At the mBEEF level, AsP₃Te₆ (Cm) (remark: doubtful: it includes the strain energy of another functional's geometry) shows a mixing energy relative to As₂Te₃ and P₂Te₃ in the C2/m structure of 10.59 meV/atom.